At the ωB97M-V//ωB97X-D3(BJ) level, the gas-phase dissociation COBr2 → CBr2 + O (remark: not checked against measurements) shows a bond dissociation energy at 0 K of 7.31 eV. At the B2GP-PLYP-D3(BJ)//ωB97X-D3(BJ) level, the reaction TiCl3(OCH2CF3)(g) → TiCl3(g) + OCH2CF3(g) (remark: not checked against measurements) shows a bond dissociation energy at 0 K of 4.24 eV.